First-principles data

- CaZnGa2 (R-3m): PBEsol volume 20.4 Å³ per atom
- Ti3Pd2Zn (P4mm): MACE-MPA-0 (machine-learned potential) (remark: doubtful: it relaxed to a cell whose proportions differ from the given one's by over 8%) volume 15.8 Å³ per atom
- Bi4Se4I3Cl (Cm): PET-MAD-S 1.6+D3(BJ) (machine-learned potential) volume 33.4 Å³ per atom
- Ti2AlN (R3m): MACE-MPA-0 (machine-learned potential) volume 13.2 Å³ per atom
- SrHgSi (P63/mmc), +2.4% uniaxial strain parallel to [0001]: SOGGA volume 25.5 Å³ per atom
- Ir2B3 (P63/mmc): r²SCAN volume 10.2 Å³ per atom
- AsTe2 (C2/m): LDA volume 28.1 Å³ per atom
- Mg2Bi3As (C2): HSE06 volume 30.7 Å³ per atom
- Ti3Pd (Pm-3n): BEEF-vdW volume 16.3 Å³ per atom
- Pd3Al2GaO6 (C2/m): r²SCAN volume 10.7 Å³ per atom
- CuInSnTe4 (I-4): r2SCAN+SOC volume 33.7 Å³ per atom
- In3AlP4 (P-4m2): r2SCAN+D4+SOC volume 24.1 Å³ per atom